Calculated properties

At the PBEsol ΔSCF on r2SCAN+rVV10 geometries level, a surface Mo atom (bonded to H and 10 Mo; level with the adsorbate-free surface's top heavy atom; one of 4 alike) beside reacted SiH3(NMe2) (split into C2H6NSi (on Mo) and 3 × H (on Mo)) on adsorbate-free Mo (110) facet (adsorption density 0.89 nm⁻²) (remark: its lab check passed, but had no case like this; other products may be lower) shows a binding energy of the Mo 3d5/2 photoemission line (zero at the Fermi level, calibrated using one measured line) of 227.70 eV and a Mo 3d5/2 binding energy shift relative to the substrate peak of -0.19 eV.

At the r2SCAN ΔSCF on r2SCAN+rVV10 geometries level, a Mo atom (bonded to 6 C) of intact adsorbed Mo(CO)6 on HfO$_2$(001) (monoclinic, clean surface) (adsorption density 0.95 nm⁻²) (remark: its lab check passed, but had no case like this; the surface is metastable, as it has a lower form; its calibration, in a metal, may not carry over; a bond of the surface opens; less sure for a transition metal in a compound) shows an E$_B$(Mo 3d5/2) (adsorbate-free surface E$_{vac}$ = 0, calibrated to one experimental line) of 233.37 eV.